DFT results

Calculations on ordered Cs1.5Rb0.5O [Pn-3m, #224] with DFT-PBEsol yield an electron effective mass m* of 0.33 m_0.
With optB86b-vdW, we obtain for the (111) face of AgSn2 [Fm-3m, #225] (11.8 Å slab) a work function Φ of 4.29 eV.
Calculations on MgZnHf2O6 [R3] with DFT-PBE yield a V/N of 11.7 Å3/atom.
With DFT-PBEsol, we obtain for the point defect V_Cu⁰ in NiAs-type SnCu [P63/mmc, #194] (supercell size: 32 atoms) an electronic DOS in a window of about ±0.4 eV centered on the Fermi energy of 0.315 states/eV per atom.